DFT results

1. AgHfO5As [C2/c, No. 15]: r²SCAN dE_g/dP -30.9 meV/GPa, calculated volumetric deformation potential of the energy gap 2.25 eV, calculated volume deformation potential of the minimum direct band gap 2.25 eV, bulk modulus B 72.9 GPa
2. Nb11Al2K4O20F [I4/mmm, No. 139]: r²SCAN dE_g/dP -11.5 meV/GPa, calculated volumetric deformation potential of the energy gap 1.78 eV, bulk modulus B 154 GPa
3. NaBC4O8 [Cmcm]: r²SCAN dE_g/dP -47.7 meV/GPa, calculated volumetric deformation potential of the energy gap 0.91 eV, calculated volume deformation potential of the minimum direct band gap 0.82 eV, bulk modulus B 19.1 GPa
4. BP4S3Br3 [P21/m]: r2SCAN+rVV10 dE_g/dP -80.9 meV/GPa, calculated volumetric deformation potential of the energy gap 0.99 eV, calculated volume deformation potential of the minimum direct band gap 0.91 eV, bulk modulus B 12.3 GPa
5. strontium thulium tantalum oxide (Sr2TmTaO6) [P21/c, No. 14]: r²SCAN (remark: 4f levels left out) dE_g/dP 14.5 meV/GPa, calculated volumetric deformation potential of the energy gap -2.28 eV, calculated volume deformation potential of the minimum direct band gap -2.83 eV, bulk modulus B 157 GPa
6. CuMgF5 [C2/c]: r²SCAN dE_g/dP 13.0 meV/GPa, calculated volumetric deformation potential of the energy gap -1.16 eV, volume scaling exponent of the magnetic moment -0.03, bulk modulus B 89.0 GPa
7. barium zirconium sulfide (Ba4Zr3S10) [I4/mmm, No. 139]: r2SCAN+rVV10 dE_g/dP -27.6 meV/GPa, calculated volumetric deformation potential of the energy gap 1.93 eV, calculated volume deformation potential of the minimum direct band gap 2.54 eV, bulk modulus B 69.8 GPa
8. RuNb3P6O24 [R3, No. 146]: r²SCAN dE_g/dP 10.4 meV/GPa, calculated volumetric deformation potential of the energy gap -0.64 eV, calculated volume deformation potential of the minimum direct band gap -0.66 eV, bulk modulus B 60.9 GPa
9. C3H6AgClN4 [Pnma, No. 62]: r2SCAN+rVV10 dE_g/dP -78.7 meV/GPa, calculated volumetric deformation potential of the energy gap 1.36 eV, calculated volume deformation potential of the minimum direct band gap 0.88 eV, bulk modulus B 17.3 GPa
10. Sr6CoC2N7 [P21212, No. 18]: r²SCAN dE_g/dP -24.0 meV/GPa, calculated volumetric deformation potential of the energy gap 1.50 eV, calculated volume deformation potential of the minimum direct band gap 1.50 eV, volume scaling exponent of the magnetic moment 0.05, bulk modulus B 62.6 GPa
11. NH4PbI3 [Pnma, No. 62]: r2SCAN+rVV10 dE_g/dP -73.8 meV/GPa, calculated volumetric deformation potential of the energy gap 1.16 eV, calculated volume deformation potential of the minimum direct band gap 0.58 eV, bulk modulus B 15.7 GPa
12. ScVO8Se2 [P21/c, No. 14]: r²SCAN dE_g/dP -2.3 meV/GPa, calculated volumetric deformation potential of the energy gap 0.09 eV, calculated volume deformation potential of the minimum direct band gap -0.33 eV, bulk modulus B 37.2 GPa
13. NaHf2As3O12 [R-3c, No. 167]: r²SCAN dE_g/dP 46.4 meV/GPa, calculated volumetric deformation potential of the energy gap -3.86 eV, calculated volume deformation potential of the minimum direct band gap -3.86 eV, bulk modulus B 83.2 GPa
14. gadolinium scandium oxide (GdScO2) [R-3m, No. 166]: r²SCAN dE_g/dP 0.7 meV/GPa, calculated volumetric deformation potential of the energy gap -0.09 eV, calculated volume deformation potential of the minimum direct band gap -0.36 eV, volume scaling exponent of the magnetic moment 0.02, bulk modulus B 117 GPa
15. vanadium tungsten selenide (V3WSe8) [Cm, No. 8]: r2SCAN+rVV10 dE_g/dP -67.2 meV/GPa, calculated volumetric deformation potential of the energy gap 2.29 eV, calculated volume deformation potential of the minimum direct band gap 0.29 eV, volume scaling exponent of the magnetic moment 0.87, bulk modulus B 34.1 GPa
16. zinc manganese indium selenide (ZnMnIn4Se8) [P-4, No. 81]: r2SCAN+rVV10 dE_g/dP 8.0 meV/GPa, calculated volumetric deformation potential of the energy gap -0.29 eV, calculated volume deformation potential of the minimum direct band gap -0.29 eV, volume scaling exponent of the magnetic moment 0.04, bulk modulus B 36.2 GPa
17. C13H10BrNO2 [P-1]: r2SCAN+rVV10 dE_g/dP -99.3 meV/GPa, calculated volumetric deformation potential of the energy gap 1.17 eV, calculated volume deformation potential of the minimum direct band gap 1.11 eV, bulk modulus B 11.8 GPa
18. Mn2Ge3O8 [C2/m, No. 12]: r2SCAN+U dE_g/dP 22.6 meV/GPa, calculated volumetric deformation potential of the energy gap -3.65 eV, calculated volume deformation potential of the minimum direct band gap -3.65 eV, volume scaling exponent of the magnetic moment 0.04, bulk modulus B 161 GPa
19. CuFe(PO4)2 [R3]: r2SCAN+U dE_g/dP 24.2 meV/GPa, calculated volumetric deformation potential of the energy gap -3.19 eV, volume scaling exponent of the magnetic moment -0.12, bulk modulus B 131 GPa
20. calcium copper rhodium oxide (Ca3CuRhO6) [C2/c, No. 15]: r²SCAN dE_g/dP -0.6 meV/GPa, calculated volumetric deformation potential of the energy gap 0.07 eV, calculated volume deformation potential of the minimum direct band gap 0.37 eV, volume scaling exponent of the magnetic moment 0.33, bulk modulus B 117 GPa
21. BaMo3B4O12 [C2, No. 5]: r2SCAN+U dE_g/dP 6.9 meV/GPa, calculated volumetric deformation potential of the energy gap -0.95 eV, calculated volume deformation potential of the minimum direct band gap -0.95 eV, volume scaling exponent of the magnetic moment 0.27, bulk modulus B 138 GPa
22. C31H32BrN3O3 [P1, No. 1]: r2SCAN+rVV10 dE_g/dP -86.2 meV/GPa, calculated volumetric deformation potential of the energy gap 0.98 eV, calculated volume deformation potential of the minimum direct band gap 0.92 eV, bulk modulus B 11.4 GPa
23. RbNiC2N2Br [I4/mmm, No. 139]: r²SCAN dE_g/dP -117 meV/GPa, calculated volumetric deformation potential of the energy gap 2.98 eV, calculated volume deformation potential of the minimum direct band gap 2.19 eV, volume scaling exponent of the magnetic moment 0.08, bulk modulus B 25.5 GPa
24. strontium magnesium iridium oxide (Sr3MgIrO6) [R-3c, No. 167]: r²SCAN dE_g/dP -8.7 meV/GPa, calculated volumetric deformation potential of the energy gap 1.04 eV, calculated volume deformation potential of the minimum direct band gap 0.74 eV, volume scaling exponent of the magnetic moment 0.08, bulk modulus B 119 GPa
25. BaSrY4O8 [Pmc21]: r²SCAN dE_g/dP 3.2 meV/GPa, calculated volumetric deformation potential of the energy gap -0.39 eV, calculated volume deformation potential of the minimum direct band gap -0.39 eV, bulk modulus B 122 GPa
26. LiNdGeO4 [Pbcn]: r²SCAN (remark: 4f levels left out) dE_g/dP 42.2 meV/GPa, calculated volumetric deformation potential of the energy gap -5.75 eV, calculated volume deformation potential of the minimum direct band gap -5.75 eV, bulk modulus B 136 GPa
27. FeMgP4O12 [C2/c, No. 15]: r2SCAN+U dE_g/dP -1.0 meV/GPa, calculated volumetric deformation potential of the energy gap 0.06 eV, calculated volume deformation potential of the minimum direct band gap 0.09 eV, volume scaling exponent of the magnetic moment 0.00, bulk modulus B 66.8 GPa
28. terbium sesquisulfide [Pnma, No. 62]: r²SCAN (remark: 4f levels left out) dE_g/dP -26.8 meV/GPa, calculated volumetric deformation potential of the energy gap 2.31 eV, calculated volume deformation potential of the minimum direct band gap 2.53 eV, bulk modulus B 86.0 GPa
29. FeCd2GeO4 [P1, No. 1]: r2SCAN+U dE_g/dP 12.8 meV/GPa, calculated volumetric deformation potential of the energy gap -1.07 eV, calculated volume deformation potential of the minimum direct band gap -3.58 eV, volume scaling exponent of the magnetic moment 0.03, bulk modulus B 83.3 GPa
30. C10H16Cl4N6Pd [P-1, No. 2]: r2SCAN+rVV10 dE_g/dP -157 meV/GPa, calculated volumetric deformation potential of the energy gap 2.29 eV, calculated volume deformation potential of the minimum direct band gap 1.64 eV, bulk modulus B 14.6 GPa
31. BaSb2F8 [C2/m]: r2SCAN+rVV10 dE_g/dP -1.3 meV/GPa, calculated volumetric deformation potential of the energy gap 0.06 eV, calculated volume deformation potential of the minimum direct band gap -0.85 eV, bulk modulus B 46.9 GPa
32. KMnC3N3 [P21/c, No. 14]: r²SCAN dE_g/dP -118 meV/GPa, calculated volumetric deformation potential of the energy gap 3.09 eV, calculated volume deformation potential of the minimum direct band gap 2.28 eV, volume scaling exponent of the magnetic moment 0.21, bulk modulus B 26.2 GPa